Simulation summary

formula; case; functional; remark; calculated Δ(E_C − E_V) on doping for the host-like band edges [eV]
titanium-doped rutile GeO2 (P42/mnm), 6.25% Ge-site substitution, 2.2×10²¹ cm⁻³; periodic dopants in charge state q = 0, undoped lattice parameters from r2SCAN, w/o SOC; LAK on r2SCAN geometries; "the same calculation in HSE06 missed its lab check; other states lie between the host-like edges"; 0.291
BP (F-43m) with Ge on 1.56% of the P sites (6.7×10²⁰ cm⁻³); periodic array of neutral dopants, at the undoped r2SCAN lattice, no spin-orbit coupling; DFT-r2SCAN; the same calculation in HSE06 missed its lab check; -0.094
AlAs (F-43m) with S on 1.56% of the As sites (3.4×10²⁰ cm⁻³); periodic array of neutral dopants, at the undoped r2SCAN lattice, no spin-orbit coupling; DFT-r2SCAN; the same calculation in HSE06 missed its lab check; -0.010
SiGe (F-43m) with V on 3.12% of the Ge sites (7.3×10²⁰ cm⁻³); ordered alloy, periodic array of neutral dopants, at the undoped r2SCAN lattice, no spin-orbit coupling; HSE06 on r2SCAN geometries; this method missed its lab check; 0.085